DFT results

r2SCAN predicts that a $\mathrm{Zn_{In}}$ center in trigonal Hf3 In3 Rh2 (P31m, no. 157) (on 1 of 18 sublattice sites) has an a-axis length of 7.418 Å, a c-axis length of 3.273 Å, an average distance from the dopant site to its 12 nearest neighbors of 3.044 Å and a relative change in mean atomic volume of -0.540 %. r2SCAN gives a $\mathrm{Ir_{Hf}}$ center in tetragonal Ge1 Hf2 (I4/mcm, no. 140) (on 1 of 16 sublattice sites) an a-axis length of 6.520 Å, a c-axis length of 5.316 Å, an average distance from the dopant site to its 15 nearest neighbors of 3.171 Å and a relative change in mean atomic volume of -1.877 %. r2SCAN predicts that a $\mathrm{As_{Ge}}$ center in orthorhombic Ge1 Sc1 (Cmcm, no. 63) (25% As-doped) has an a-axis length of 3.898 Å, a cell parameter along the b axis of 10.16 Å, a c-axis length of 3.854 Å, an average distance from the dopant site to its 9 nearest neighbors of 2.838 Å and a relative change in mean atomic volume of 0.152 %. r²SCAN+rVV10 gives a $\mathrm{Bi_{Sn}}$ center in trigonal Sb4 Se7 Sn1 (P-3m1, no. 164) (on 1 of 4 sublattice sites) an a-axis length of 4.075 Å, a c-axis length of 22.73 Å, an average distance from the dopant site to its 6 nearest neighbors of 2.950 Å and a relative change in mean atomic volume of 0.794 %. HSE06 predicts that rhombohedral Rb1 S1 Tl1 (R3m, no. 160) has an a-axis length of 4.371 Å and a c-axis length of 19.11 Å. r2SCAN gives a $\mathrm{Sn_{P}}$ center in orthorhombic Ag3 P1 Se4 (Pmn2$_1$, no. 31) (on 1 of 4 sublattice sites) an a-axis length of 8.008 Å, a cell parameter along the b axis of 7.407 Å, a c-axis length of 6.721 Å, an average distance from the dopant site to its 4 nearest neighbors of 2.535 Å and a relative change in mean atomic volume of 2.216 %. r2SCAN gives orthorhombic Ge2 Si1 Ti5 (Fmmm, no. 69) an a-axis length of 9.350 Å, a cell parameter along the b axis of 9.350 Å and a c-axis length of 11.58 Å. r2SCAN predicts that a $\mathrm{Si_{As}}$ center in tetragonal As1 Ca2 N1 Zn1 (P4/mmm, no. 123) (on 1 of 6 sublattice sites) has an a-axis length of 4.908 Å, a c-axis length of 3.857 Å, an average distance from the dopant site to its 12 nearest neighbors of 3.248 Å and a relative change in mean atomic volume of 0.550 %. HSE06 gives monoclinic Cd3 Se2 Te1 (Cc, no. 9) an a-axis length of 13.32 Å, a cell parameter along the b axis of 7.697 Å, a c-axis length of 8.503 Å, a density of 5.561 g/cc, an average nearest-neighbor distance of 2.688 Å and a conventional unit cell angle β of 121.4 °. HSE06 predicts that monoclinic Cs4 O4 Ru1 (C2/m, no. 12) has an a-axis length of 10.53 Å, a cell parameter along the b axis of 6.691 Å, a c-axis length of 6.821 Å, a density of 5.119 g/cc, an average nearest-neighbor distance of 2.347 Å and a conventional unit cell angle β of 109.9 °. r2SCAN gives a $\mathrm{Be_{Mg}}$ center (next to 1 S and 3 Se) in monoclinic Cd1 Mg1 S1 Se1 (Cm, no. 8) (on 1 of 8 sublattice sites) an a-axis length of 15.27 Å, a cell parameter along the b axis of 4.155 Å, a c-axis length of 7.174 Å, an average distance from the dopant site to its 4 nearest neighbors of 2.269 Å and a relative change in mean atomic volume of -2.508 %. r2SCAN gives a sheet of As1 Si1 Te2 Ti2 an a-axis length of 3.601 Å and an out-of-plane distance between the outermost atoms of 6.584 Å.